Calculated properties

1. wurtzite AlP (space group P63mc), (10-10) surface, 13.5 Å film: CHGNet 0.3.0+D3(BJ) (machine-learned potential) γ$_{surf}$ 0.74 J m⁻²